{"compound": "Mg2WO5", "space_group": "Cmcm", "method": "r2SCANh", "E_form [eV/atom]": -2.6}